First-principles data

When PdSi2V2 (space group #71) is calculated with PBEsol, the bulk modulus B is 193 GPa.
We ran vdW-DF3-opt1 on BaCaPdO4 (space group P2/m) and found that its bulk modulus B is 95 GPa.
When F6LaW (space group #225) is calculated with PBEsol, the bulk modulus B is 80 GPa.
We ran HSE06 on Cr3Nb (space group #71) and found that its bulk modulus B is 247 GPa.